Within r2SCAN, an In atom (bonded to 5 O; 3.91 Å from the defect) at an O vacancy (charge +2; the missing O was bonded to 1 In, 1 Ga and 1 Zn; nearest metals Ga at 2.1 Å, Zn at 2.1 Å, In at 2.3 Å, In at 3.7 Å and In at 3.8 Å) in amorphous oxide with a metal composition of In:Ga:Zn = 2:1:1 (remark: such values missed their lab check, which had only other elements; a learned potential made the glass) is found to have a ¹¹⁵In quadrupole coupling C_Q (eQV_zz/h) of -273 MHz and an EFG tensor asymmetry of 0.31.

An In atom (neighbours O at 2.16, 2.20, 2.21, 2.28 and 2.47 Å; H at 1.73 Å; nearest metal Zn at 2.81 Å; 1.73 Å from the defect) at an O vacancy holding two H (charge 0; as two H on metals; the missing O was bonded to 1 In, 1 Ga and 2 Zn; nearest metals Ga at 1.9 Å, Zn at 2.1 Å, Zn at 3.1 Å, In at 3.3 Å and In at 3.4 Å) in melt-quenched amorphous InGaZnO$_4$ (quench rate 270 K/ps) was studied in LAK on r²SCAN geometries (remark: such values missed their lab check, which had only other elements; a learned potential made the glass; includes a lasting rearrangement of the glass), where its ¹¹⁵In quadrupole coupling C_Q (eQV_zz/h) equals -392 MHz and its EFG tensor asymmetry equals 0.75.